With r²SCAN, we obtain for the (130) surface of Cu8InGa7O16 in C2/m a surface energy of 0.95 J/m2.
Calculations on KBa3Mg8(PO4)8 in P-1 with r²SCAN0 yield a calculated band gap of 0.54 eV.
Calculations on GeSeS in I212121 with G0W0 from r²SCAN (with r²SCAN's spin-orbit coupling added) yield a calculated least direct gap by G0W0 with spin-orbit coupling of 3.38 eV and a calculated excess of the least direct gap over the band gap by G0W0 with spin-orbit coupling of 0.25 eV.
With GGA-PBEsol, we obtain for Mo2AlC MAX phase a volume of 13.0 Å³/atom.